When the reaction [C6H6N]* + HfCpCl3 → Cl* + [C6H6N]Hf(C5H5)Cl2 (HfCpCl3 = trichloro(cyclopentadienyl)hafnium) at a full inhibitor layer of aniline (bound by aniline + OH* → C6H6N* + H2O; 4.2 per nm²) on OH-terminated amorphous HfO₂ (6.7 OH nm⁻²) (slab cell with a surface area of 1.19 nm²) is calculated with r²SCAN+rVV10 (remark: not checked against measurements; one patch of a glass that a learned potential made), the saddle-point energy relative to the isolated reactants is 0.75 eV, the reaction barrier from the adsorbed state is 1.35 eV, the reaction energy with the products still adsorbed, referenced to the separated reactants is -0.76 eV and the net reaction energy with reactants and products at infinite separation is 0.08 eV.
We ran transition-state theory on r²SCAN+rVV10 on the reaction C6H15Si* + H2 → C6H16Si + H* at a full inhibitor layer of butyl(dimethylamino)dimethylsilane (bound by SiMe2(nBu)(NMe2) + H* → SiC6H15* + C2H7N; 2.7 per nm²) on OH-terminated amorphous Al₂O₃ (7.2 OH nm⁻²) (1.11 nm² supercell, gas pressure 10 Pa) (remark: this method missed its lab check on layers' densities and losses; one patch of a glass that a learned potential made; the slab has a lower form; with estimated vibrations) and found that its log10 of the net turnover frequency in s⁻¹ at 150 °C, neglecting competing reactions is -24.3, its log10 of the net turnover frequency in s⁻¹ at 250 °C, neglecting competing reactions is -19.2, its log10 of the net turnover frequency in s⁻¹ at 350 °C, neglecting competing reactions is -15.8 and its log10 of the net turnover frequency in s⁻¹ at 450 °C, neglecting competing reactions is -13.2.
We ran transition-state theory on r²SCAN+rVV10 on MoOCl4 adsorbed on Si(100)-(2×1), with one OH and one H on each dimer, and every OH on the same side of the row (1.18 nm² cell, gas at 10 Pa) (remark: not checked against measurements; an electron probably moves on adsorption) and found that its log10 of the equilibrium fractional coverage by the intact molecule at 250 °C, ignoring reactions is -1.3.
When tricarbonyl(1,3-cyclohexadiene)ruthenium adsorbed on OH-terminated a-WO₃ (4.1 OH/nm²) as a model for tungsten native oxide (slab cell with a surface area of 1.46 nm²) is calculated with r²SCAN+rVV10 (remark: not checked against measurements; one patch of a glass that a learned potential made), the energy of molecular adsorption, with negative values meaning bound is -0.80 eV.
We ran transition-state theory on HSE06-D3(BJ)//r²SCAN+rVV10 on the reaction F* + MoOCl4 → MoOFCl4* (bound by one of its O in the place of that F) on amorphous SiO₂ slab terminated by 4.1 F per nm² (1.45 nm² supercell, gas pressure 10 Pa) (remark: r2SCAN+rVV10 missed its lab check on sticking probabilities; one patch of a glass that a learned potential made; the product can fall back, so it assumes a further step that takes 1 s; the slab has a lower form; with estimated vibrations) and found that its log10 of the net turnover frequency in s⁻¹ at 150 °C, neglecting competing reactions is -16.5, its log10 of the net turnover frequency in s⁻¹ at 250 °C, neglecting competing reactions is -16.1, its log10 of the net turnover frequency in s⁻¹ at 350 °C, neglecting competing reactions is -15.7 and its log10 of the net turnover frequency in s⁻¹ at 450 °C, neglecting competing reactions is -15.5.
We ran r²SCAN+rVV10 on a full inhibitor layer of bis(dimethylamino)dimethylsilane (bound by SiMe2(NMe2)2 + H* → SiC4H12N* + C2H7N) on a-MoO₃ with 4.1 OH/nm² (Mo native oxide model) (1.46 nm² supercell, coverage of 2.0 molecules/nm²) (remark: one patch of a glass that a learned potential made; the layer with a gap isn't in its best packing; this layer may not form) and found that its widest pinhole diameter upon removal of the most weakly adsorbed molecule is 5.5 Å.
When the reaction N-H* + Ru(EtCp)2 → N-Ru(EtCp)* + EtCpH (Ru(EtCp)2 = bis(ethylcyclopentadienyl)ruthenium) at a full inhibitor layer of octylphosphonic acid (bound by OctPO3H2 + NH2* → PC8H18O3* + NH3; 4.3 per nm²) on NH₂/NH-terminated amorphous Si₃N₄ (4.3 NH₂/nm², 4.3 NH/nm²) (1.16 nm² supercell, gas pressure 10 Pa) is calculated with transition-state theory on optB88-vdW//r²SCAN+rVV10 (remark: not checked against measurements; from a constrained structure, not a true saddle; its edge-sharing tetrahedra may be unusually reactive; one patch of a glass that a learned potential made; other bonds change too; the slab has a lower form; with estimated vibrations), the log k (base 10, k in s⁻¹) for the surface reaction from the adsorbed state at 250 °C is -67.1.
We ran transition-state theory on optB88-vdW//r²SCAN+rVV10 on the reaction [C5H14NSi]* + Ru(EtCp)2 → EtCp* + [C5H14NSi]Ru(EtCp)* (Ru(EtCp)2 = bis(ethylcyclopentadienyl)ruthenium) at a full inhibitor layer of (dimethylamino)trimethylsilane (bound by SiMe3(NMe2) → SiC5H14N* + ½ H2; 1.9 per nm²) on clean Ru(0001) (1.57 nm² supercell, gas pressure 10 Pa) (remark: not checked against measurements; from a constrained structure, not a true saddle; the final products' energy is unknown; with estimated vibrations) and found that its log10 of the net turnover frequency in s⁻¹ at 150 °C, neglecting competing reactions is -47.2, its log10 of the net turnover frequency in s⁻¹ at 250 °C, neglecting competing reactions is -38.5 and its log10 of the net turnover frequency in s⁻¹ at 350 °C, neglecting competing reactions is -32.5.
When the reaction Hf(MeCp)2Me2 → C14H19Hf* + H* (by C-H scission; Hf(MeCp)2Me2 = dimethylbis(methylcyclopentadienyl)hafnium) at a full inhibitor layer of bis(dimethylamino)dimethylsilane (bound by SiMe2(NMe2)2 → SiC4H12N* + C2H6N*; 1.3 per nm²) on clean W(110) (1.48 nm² supercell, gas pressure 10 Pa) is calculated with transition-state theory on rev-vdW-DF2//r²SCAN+rVV10 (remark: not checked against measurements; the inhibitors move aside, over an unknown barrier; with estimated vibrations), the Arrhenius parameter Ea for the rate constant from the adsorbed state at 250 °C is 1.24 eV, the log k (base 10, k in s⁻¹) for the surface reaction from the adsorbed state at 250 °C is -0.7, the log kb (base 10, backward reaction, s⁻¹) at 250 °C is 6.2 and the log10 of the probability of reaction per gas-surface collision at 250 °C is -14.5.
When dicarbonyl(cyclopentadienyl)(ethyl)ruthenium adsorbed on TiN (100), bare (slab cell with a surface area of 1.16 nm²) is calculated with transition-state theory on rev-vdW-DF2//r²SCAN+rVV10 (remark: not checked against measurements), the molecular desorption activation energy from the local Arrhenius slope at 250 °C is 1.25 eV, the log10 of the rate constant for non-dissociative desorption in s⁻¹ at 150 °C is 4.6, the log10 of the rate constant for non-dissociative desorption in s⁻¹ at 250 °C is 7.5, the log10 of the rate constant for non-dissociative desorption in s⁻¹ at 350 °C is 9.4 and the log10 of the rate constant for non-dissociative desorption in s⁻¹ at 450 °C is 10.8.
When the reaction Ru(EtCp)(dmpd) → Ru(dmpd)* + EtCp* (Ru(EtCp)(dmpd) = (2,4-dimethylpentadienyl)(ethylcyclopentadienyl)ruthenium) at a full inhibitor layer of butanethiol (bound by BuSH → C4H9S* + ½ H2; 6.1 per nm²) on clean Cu(111) (slab cell with a surface area of 1.48 nm²) is calculated with r²SCAN+rVV10 (remark: not checked against measurements; a surface atom is drawn up, over an unknown barrier; from a constrained structure, not a true saddle; its electronic state is in doubt), the saddle-point energy relative to the isolated reactants is 4.11 eV, the reaction barrier from the adsorbed state is 4.54 eV and the shift of the transition-state energy by the inhibitor, inhibited less uninhibited surface, each at its best site is 4.09 eV.
When the reaction MoO2Cl2 → MoO2Cl* + Cl* at a full inhibitor layer of pyridine (bound by pyridine → C5H4N* + ½ H2; 4.6 per nm²) on clean Mo(110) (1.54 nm² supercell, gas pressure 10 Pa) is calculated with transition-state theory on optB88-vdW//r²SCAN+rVV10 (remark: not checked against measurements; the adsorbed precursor is ionized, so this holds only at about one per cell; the product can fall back, so it assumes a further step that takes 1 s; with estimated vibrations), the log10 of the net turnover frequency in s⁻¹ at 250 °C, neglecting competing reactions is -7.9, the log10 of the net turnover frequency in s⁻¹ at 400 °C, neglecting competing reactions is -9.3 and the log10 of the net turnover frequency in s⁻¹ at 550 °C, neglecting competing reactions is -10.2.